ScIn2S4 (Cmmm, No. 65) / r²SCAN+rVV10 / magnetic moment 0.00 Bohr magnetons per atom
Ge3Ir2S3 (R-3) / TASK / computed Eg^dir − Eg (TASK) 0.00 eV
ZnBe2S3 (Fdd2, No. 43) / BSE on r²SCAN / S K-edge XLD 0.13 Mb / Bethe-Salpeter exciton binding energy Eb of the first S 1s absorption peak -1.7 eV
AgAuSiSe3 (Cc, No. 9) / AMSET without the carriers' screening of phonons (r²SCAN's bands fitted to HSE06's, with spin-orbit coupling) / electron mobility at 600 K (AMSET) 18 cm²/Vs / (S²σ)_max (n-type, T = 600 K, AMSET) 11.5 μW/(cm K²) / S (AMSET, ne = 10¹⁹ cm⁻³, T = 600 K) -424 μV/K / peak dimensionless figure of merit for electron carriers at 600 K with an assumed phonon thermal conductivity κph 0.55 / AMSET-calculated n-type mobility at 600 K along the axis with the second-highest mobility 17 cm²/Vs / polar optical phonon scattering rate of electrons in the pure crystal at 600 K 124.2 per ps
silver monofluoride (AgF) (Pm-3m, No. 221) / HSE06 / computed Eg 1.30 eV [experiment: AgF (phase not stated): band gap = 2.8 eV (single crystal, indirect)]
Mg4Se3S (R-3m, No. 166) / r²SCAN+rVV10 / incompressibility 71 GPa
Zn3InAlO6 (R3m, No. 160) / r2SCAN / enthalpy of formation -2.05 eV per atom
InGaTe2 (R3m) / HSE06+D3 / computed direct gap Eg^dir 0.87 eV / theoretical density 5.89 g/cm3 / formation energy ΔEcp relative to the most competing phases 22 meV/atom